* monoclinic Hf3PtS8 (P2/m): rVV10 B_0 38 GPa